Calculated properties

formula  space group  system  theory  remark  result
SnSi9  Cm  neutral Si vacancy (site 8 of 9), 30-atom cell, Sn-rich  RPBE  doubtful: it includes the strain energy of another functional's geometry  formation energy 3.47 eV
(11-20)-oriented CSi$_{3}$ surface  #160  thickness t = 6.7 Å  GGA-PBE  -  work function 4.67 eV
PdNi3Ge2Si2  Pm  Bi substituting for Ge (next to 2 Ge, 4 Ni and 2 Pd), 25% Bi  GGA-PBE  -  lattice constant a 5.386 Å; lattice constant b 3.529 Å; lattice constant c 6.151 Å; mean distance from the doped site to its 8 nearest neighbours 2.804 Å; change in volume per atom 6.441 %
potassium fluorotitanate (K$_{2}$TiF$_{6}$)  #164  substitutional Tl impurity at the K site (TlK), 1 in every 6 substituted  GGA-PBE  -  calculated widest gap near the Fermi level 4.140 eV; calculated gap between filled and empty levels 4.140 eV